Calculated properties

amorphous In-Zn mixed oxide with a molar In-to-Zn ratio of 1:1, In atom (with a share of the trapped electrons; neighbours O at 2.10, 2.13, 2.15 and 2.26 Å; nearest metal In at 2.67 Å; 4.56 Å from the defect) at interstitial H (charge -1; as a hydroxyl; nearest metals In at 2.6 Å, Zn at 2.6 Å, In at 2.6 Å, In at 2.9 Å and Zn at 2.9 Å) by LAK on r2SCAN geometries (remark: such values missed their lab check, which had only other elements; a learned potential made the glass; metals trap two of the electrons, and in HSE06 such forms are almost never as stable as charge +1; includes a lasting rearrangement of the glass; the sign means little, as η is near 1) -> quadrupole coupling C_Q of ¹¹⁵In 195 MHz, field-gradient asymmetry η 0.92